Calculated properties

Task: estimate the HSE06 hybrid DFT result for a calcium dopant on an aluminum site neighboring a hydrogen interstitial defect (Ca$_{Al}$–H$_{i}$) in AlN (aluminum nitride) (charge +1, spin 1/2, about C1 symmetry, nucleus: N with 4 Al at 1.85 to 1.90 Å, 2.82 Å from the atom with the most spin).
Answer: ¹⁴N principal hyperfine coupling constant (smallest in magnitude) 0.01 MHz, nitrogen-14 hyperfine interaction tensor eigenvalue with the middle absolute value 0.03 MHz, principal ¹⁴N hyperfine coupling constant of largest magnitude 9.69 MHz and core-polarization contribution to the ¹⁴N isotropic hyperfine coupling constant -3.07 MHz